Calculated properties

We ran PBEsol on tetragonal titanium niobium nitride Ti₃Nb₂N₅ (I4/mmm) and found that its formation energy is -1.7 eV per atom.

When BaCaAl7Ga (P2) is calculated with PBE, the formation energy is -0.2 eV per atom.

We ran PW91 on orthorhombic potassium scandium hafnium oxide KScHf₂O₆ (Pmm2) and found that its formation energy is -3.1 eV per atom.

We ran vdW-DF2 on zinc blende InP (F4̄3m) (remark: doubtful: it includes the strain energy of another functional's geometry) and found that its formation energy is -0.1 eV per atom. As measured, InP (F-43m) has a formation enthalpy of -22 kcal/mol.

When orthorhombic HfSnWGeO₈ (Imm2) is calculated with PBEsol, the formation energy is -2.1 eV per atom.

When orthorhombic ordered In₀.₅Ga₀.₅S (Pmn2₁) is calculated with PBEsol, the formation energy is -0.6 eV per atom.

We ran TPSS on monoclinic magnesium manganese oxide Mg₂Mn₃O₈ (C2/m) (remark: doubtful: it includes the strain energy of another functional's geometry) and found that its formation energy is -2.1 eV per atom.

We ran LDA on a sheet of Sb3In2GaSe6Te3 (remark: doubtful: it includes the strain energy of another functional's geometry) and found that its formation energy is -0.3 eV per atom.

We ran PBE on trigonal Al₆As₅P (P31m) and found that its formation energy is -0.5 eV per atom.

When monoclinic SnSi₅Ge₆ (Pm) is calculated with PBEsol, the formation energy is 0.0 eV per atom.

When GeSb2Se2Te2 (R3m) is calculated with rVV10 (remark: doubtful: it includes the strain energy of another functional's geometry), the formation energy is -0.1 eV per atom.

When orthorhombic intermetallic Th₃Co₃SnPb₂ (Amm2) is calculated with r²SCAN, the formation energy is -0.3 eV per atom.

When Janus SnSSe (P3m1) is calculated with PET-OMat-S+D3(BJ) (machine-learned potential), the formation energy is -0.4 eV per atom.

We ran MACE-MPA-0 (machine-learned potential) on vacancy-ordered double perovskite Rb₂PtCl₆ (Fm3̄m) and found that its formation energy is -1.4 eV per atom. Measurements on it find a formation enthalpy of -1.4344 eV/atom (298 K).

We ran PBE+D3(BJ) on monoclinic In₃GaSe₃S (Pm) and found that its formation energy is -0.5 eV per atom.

We ran rev-vdW-DF2 on W2MoGe3Si3 (Cm) (remark: doubtful: it includes the strain energy of another functional's geometry) and found that its formation energy is -0.2 eV per atom.

When rhombohedral lanthanum scandium aluminum oxide La₂ScAlO₆ (R3̄) is calculated with LAK, the formation energy is -3.8 eV per atom.

When monoclinic BeZnSTe (Cm) is calculated with PBEsol, the formation energy is -0.6 eV per atom.

We ran PBE on trigonal Ta₂Nb₄C₃N₃ (P3m1) and found that its formation energy is -0.8 eV per atom.

We ran MACE-MPA-0 (machine-learned potential) on Li2CdSiO4 (Pmm2) and found that its formation energy is -2.0 eV per atom.

We ran rSCAN on orthorhombic hafnium titanium vanadium oxide HfTiV₂O₈ (C222) (remark: doubtful: it includes the strain energy of another functional's geometry) and found that its formation energy is -3.1 eV per atom.

When a free-standing 2D crystal of Pb₆SnGeI₁₆ is calculated with PBE, the formation energy is -0.8 eV per atom.

We ran SevenNet-l3i5 (machine-learned potential) on In3SbBi2 (P3m1) and found that its formation energy is 0.0 eV per atom.

When monoclinic K₂Ag₂SiGeO₆ (C2) is calculated with PBE+D3(BJ) (remark: doubtful: it includes the strain energy of another functional's geometry), the formation energy is -1.5 eV per atom.